Simulation summary

compound & space group & case & theory & elastic constant C44 [GPa] & Poisson's ratio (Hill) & speed of sound (longitudinal, polycrystalline) [km/s] & transverse sound velocity vt of the polycrystalline aggregate [km/s] & Debye characteristic temperature from elastic data [K] \\
\hline
rhombohedral Pb3CdSe2S2 & R-3m, #166 & 4 + 4 superlattice & PET-OMat-S (machine-learned potential) & 23.34 & 0.354 & 3.173 & 1.510 & 168.9 \\